Computed values

Within TASK on r2SCAN geometries, nitrogen-doped Si3Ge (P-4m2) containing 3.8×10²⁰ cm⁻³ of substitutional N_Ge (3.12% of that sublattice) (chemically ordered alloy, supercell of neutral dopants, lattice constants from undoped r2SCAN, m dopant site, SOC not included) (remark: not checked against measurements; another form is close in energy, and other methods may prefer it; one dopant per cell can't show mixed charge states) is found to have a number of itinerant carriers in the host bands per dopant of 0.00.

Within TASK on r2SCAN geometries, AlN in the P63mc structure containing 6.7×10²⁰ carbon impurities per cubic centimeter on 1.39% of the aluminum lattice positions (supercell with periodic neutral dopants, lattice constants from r2SCAN for the undoped host, m site, no spin-orbit) (remark: not checked against measurements; another form is close in energy, and other methods may prefer it; one dopant per cell can't show mixed charge states) is found to have a number of itinerant carriers in the host bands per dopant of 0.00.